Computed values

compound, space group, system, method, remark, isotropic ²⁹Si hyperfine coupling a [MHz], axial ²⁹Si hyperfine coupling b (A∥ = a + 2b) [MHz]
diamond cubic Si, Fd-3m, "interstitial Cu, charge 0, spin 1/2, about Td symmetry, nucleus: Si with 4 Si at 2.36 Å, 4.69 Å from the atom with the most spin, mean of 4 alike", PBEsol on HSE06 geometries, probably depends on the cell's size; the isotropic part lacks core polarization, -26.9, -0.24
4H-SiC, -, "Ti–S defect pair (Ti(Si)–S(C)), 4H polytype, charge +1, spin 1/2, on the quasi-cubic site of C and the quasi-cubic site of Si, about Cs symmetry, nucleus: Si with 4 C at 1.84 to 1.94 Å, 2.7 Å from the atom with the most spin, mean of 2 alike", HSE06 hybrid DFT, not fully relaxed; the isotropic part lacks core polarization, -22.0, -0.95
beta-Si3N4, P63/m, "Al on Si's site next to Si on N's site, charge +1, spin 1/2, on the N site with 3 Si at a mean 1.73 Å, about C1 symmetry, nucleus: Si with 3 N at 1.71 to 1.73 Å and 1 Si at 2.21 Å, 2.21 Å from the atom with the most spin", r2SCAN on HSE06 geometries, this charge is never the stable one; the isotropic part lacks core polarization, -22.0, -4.24